DFT results

crystal, symmetry, case, theory, remark, highest phonon wavenumber at q = 0 (without LO–TO splitting) [1/cm], lab value
rock-salt NbC, #225, -0.8% biaxial strain in the (001) plane, LDA, without LO-TO splitting, 578, "unstrained NbC (Fm-3m): zone-centre TO phonon 17 THz (zone-centre optical mode, TO and LO not distinguished)"
FeSe, #194, on the lattice of MnSe, PBE, without LO-TO splitting, 158, -